Crystal, Symmetry, Case, Functional, Calculated energy gap [eV]
GeLi8O8Sn, "Amm2, no. 38", strained +3% in shear between [010] and [001], GW (G0W0 from r2SCAN), 5.99
Al3CoCu2LiScZr, "Pm, no. 6", -, DFT-PBEsol, 0.00